Computed values

formula; symmetry; case; method; remark; result
tetragonal BaCu₂O₂; I4₁/amd, tetragonal; (001)-plane biaxial strain: +1%; PBEsol; doubtful; average in-plane stress (σxx + σyy)/2 (tensile > 0) 0.884 GPa
tetragonal Pd₃Ag₂; P4/mmm, tetragonal; (001)-plane biaxial strain: +2%; r²SCAN; -; average in-plane stress (σxx + σyy)/2 (tensile > 0) 1.704 GPa
hexagonal YPdGa; P-62m, hexagonal; (0001)-plane biaxial strain: -0.8%; r²SCAN; -; average in-plane stress (σxx + σyy)/2 (tensile > 0) -1.207 GPa
Ti2Co3Al; P4/mmm; -2.25% biaxial strain in the (001) plane, other dimensions held; PBEsol; -; average in-plane stress (σxx + σyy)/2 (tensile > 0) -9.384 GPa
tetragonal InBi; P4/nmm, tetragonal; (100)-plane biaxial strain: -2.4%; MS0; -; average in-plane stress (σxx + σyy)/2 (tensile > 0) -1.182 GPa
trigonal Ir₂Cu₃Al₃; P3m1, trigonal; (0001)-plane biaxial strain: +0.5%; PBEsol; doubtful; average in-plane stress (σxx + σyy)/2 (tensile > 0) 1.823 GPa
TaNb9; P4/mmm; +1% biaxial strain in the (001) plane; r²SCAN; -; average in-plane stress (σxx + σyy)/2 (tensile > 0) 1.946 GPa
rhombohedral K₃TeO₃F₃; R3, rhombohedral; ε_biax = +3% in the (0001) plane, all other strains zero; r²SCAN; -; average in-plane stress (σxx + σyy)/2 (tensile > 0) 2.587 GPa
monoclinic Ba₃SrCu₄O₈; Cm, monoclinic; (010)-plane biaxial strain: +1%; r²SCAN; -; average in-plane stress (σxx + σyy)/2 (tensile > 0) 1.715 GPa
tetragonal FeAlSn; I4mm, tetragonal; (001)-plane biaxial strain: +1.5%; LAK; doubtful; average in-plane stress (σxx + σyy)/2 (tensile > 0) 0.695 GPa
orthorhombic Mo₂VReTe₈; Imm2, orthorhombic; (010)-plane biaxial strain: +2%; r2SCAN+rVV10; -; average in-plane stress (σxx + σyy)/2 (tensile > 0) 2.849 GPa
Zn7Cu; Fmmm; -1.5% biaxial strain in the (010) plane; HSE06; -; average in-plane stress (σxx + σyy)/2 (tensile > 0) -1.884 GPa
Cd2Zn4STe2Se3; Cm; -3% biaxial strain in the (001) plane; PBEsol; -; average in-plane stress (σxx + σyy)/2 (tensile > 0) -3.404 GPa
rhombohedral RbYbSe₂; R-3m, rhombohedral; (0001)-plane biaxial strain: +1%; HSE06; doubtful: two programs disagree under PBEsol; average in-plane stress (σxx + σyy)/2 (tensile > 0) 0.842 GPa
tetragonal Ti₄NbCo₅; P4/mmm, tetragonal; (100)-plane biaxial strain: -2.4%; PBEsol; -; "average in-plane stress (σxx + σyy)/2 (tensile > 0) -2.599 GPa; spin polarization near the Fermi level 4.86 %"
tetragonal Ag₅Au₂; I4/mmm, tetragonal; (100)-plane biaxial strain: -2%; PBEsol; -; average in-plane stress (σxx + σyy)/2 (tensile > 0) -4.344 GPa